Simulation summary

crystal	symmetry	method	mean atomic volume [A^3/atom]
Y3LuC3	Cc	SevenNet-l3i5 (machine-learned potential)	16.9